DFT results

r2SCAN+rVV10 predicts that WNb3Se8 (Cm, #8) has an exfoliation energy per unit area of 23.6 meV Å⁻².
r2SCAN+rVV10 predicts that PbPtTe (P213) has a calculated band gap Eg of 0.00 eV.
DFT (r2SCAN) predicts that Sr3Ba3Sb2N2 (P63/mmc, #194) has a net magnetization of 0.00 μB/atom.
DFT (r2SCAN) gives NbTa6 (R-3, #148) a F adsorption energy (r2SCAN) of -2.162 eV.
DFT (PBEsol) gives CoHf2P (P21/m, #11) a bulk elastic modulus of 179 GPa.
the study of a defect (r2SCAN, against HSE06's band edges) predicts that a Li interstitial defect in ordered CdSe0.25S0.75 (Pmn21, #31) has a defect formation enthalpy at mid-gap EF under the growth conditions most favourable to the defect of -0.12 eV and a midgap interstitial formation energy E_form relative to the elemental phase of -1.57 eV.
DFT (r2SCAN) gives Mn4ZrCaSi4 (P4/mmm, #123) a density of 5.03 g/cm³, an E_hull (compound itself excluded from the hull) of 44 meV per atom, a cohesive energy of 4.45 eV/atom and a total DOS at the Fermi energy of 0.36 per eV per atom.
DFT (r2SCAN) predicts that TlCuZrTe3 (Cmcm) has a heat of formation of -0.69 eV/atom.
DFT (r2SCAN) predicts that tetragonal silver indium disulfide has a density of 4.84 g/cm³, an E_hull (compound itself excluded from the hull) of -32 meV per atom and a cohesive energy of 3.36 eV/atom. In the lab, it shows a density of 5 g/cm³ (chalcopyrite, low-temperature form).
DFT (r2SCAN) predicts that NbHf15C8N8 (P1, #1) has a heat of formation of -1.52 eV/atom.
DFT (r2SCAN) predicts that Pt2B (Pnnm, #58) has a modulus of rigidity (G) of 63 GPa and a Young's modulus E of 175 GPa.
DFT (r2SCAN) gives Ga2AuPr (R-3m, #166) a density of 9.75 g/cm³, an E_hull (compound itself excluded from the hull) of 139 meV per atom and a total DOS at the Fermi energy of 0.52 per eV per atom.
DFT (r2SCAN) predicts that CrSc23Y8O48 (P2, #3) (remark: the magnetic order is undecided) has a maximum local magnetic moment of 2.45 μB, a Js of 0.03 T and an energy of the lowest non-ferromagnetic order relative to the ferromagnetic state of 0.0 meV per magnetic atom.
DFT (r2SCAN) predicts that BiSrO3 (P21/c, #14) has a net magnetization of 0.00 μB/atom.
DFT (r2SCAN) gives WMgYNaO6 (P21, #4) a heat of formation of -2.92 eV/atom.
DFT (r2SCAN) predicts that a (111) slab of PdNbGe (Pnma, #62) has a surface energy of 1.84 J/m2.
DFT (r2SCAN) predicts that Co17Ni12 (I-43m) has a heat of formation of 0.08 eV/atom.
the study of adsorption in BEEF-vdW (on RPBE's structures) predicts that a (010) slab of GaMnB (Cmmm, #65) has a σ_BEEF-vdW(ΔE_ads(O)) of 0.14 eV, a σ_BEEF-vdW(ΔE_ads(N)) of 0.27 eV and a σ_BEEF-vdW(ΔE_ads(N) − ΔE_ads(O)) of 0.18 eV.
the study of a defect in HSE06 (with r2SCAN's lattice and size correction) gives a substitutional W impurity at the Ga site in Ga27As26N (P1, #1) a donor level below the CBM (HSE06) of 0.44 eV, a HSE06 acceptor ionisation energy of the defect, measured from the top of the valence band of 0.99 eV and a depth of the deepest CTL from the closest band edge (HSE06 hybrid functional) of 0.44 eV.
r2SCAN+rVV10 gives V2KTe3 (P21/m, #11) a volume of 28.8 A^3/atom.
DFT (r2SCAN) predicts that a (110) slab of LiGe2N3 (Cmc21, #36) has a VBM depth below vacuum of 5.88 eV.
DFT (r2SCAN) gives the (112) surface of Dy2Ni2Cu (Immm) (no spin) a WF of 3.35 eV.
DFT (r2SCAN) gives Ta2W3N6 (P63/mcm) a heat of formation of -0.73 eV/atom.
DFT (PBEsol) gives AlCo2Si2 (P-3m1, #164) a volume of 12.0 A^3/atom.